Computed values

- CaReN3 in C2/c, no. 15: r²SCAN mean Ca Bader volume 12.5 Å³, mean Re Bader volume 13.0 Å³, mean N Bader volume 17.3 Å³
- Sc2MgPt2 in P4/mbm, no. 127: r²SCAN interband imaginary permittivity ε″ at 0.5 eV 85, interband imaginary permittivity ε″ at 0.75 eV 49, interband imaginary permittivity ε″ at 1 eV 38, interband imaginary permittivity ε″ at 1.25 eV 26, interband imaginary permittivity ε″ at 1.5 eV 19, interband imaginary permittivity ε″ at 2 eV 12
- V4ZnInC2 in P-6m2, no. 187: r²SCAN mean imaginary part of the interband dielectric function from 800 to 2500 nm 37
- Cs2PtBr2F4 in I4/mmm: r2SCAN+rVV10 shifted to the HSE06 gap no(589 nm) 1.75, refractive index n in the crystallographic c direction at λ = 589 nm 2.41
- ZnCo4O8 in C2/m, no. 12: r2SCAN+U E_above_hull 152 meV/atom, theoretical density 5.39 g/cc
- LaAg2In3 in C2/m, no. 12: r²SCAN interband imaginary permittivity ε″ at 3 eV 14, interband imaginary permittivity ε″ at 5 eV 4.3
- Hf3Te in I-4, no. 82: r²SCAN shortest Hf–Te distance 2.87 Å
- Rb2PbGeCl6 in P1: r2SCAN shifted to the HSE06 gap + SOC refractive index at 589 nm in a direction 30° from the a axis 2.26, principal refractive index at 589 nm (44° from b) 2.26, refractive index n for 589 nm light polarised at 45° to the c axis 2.52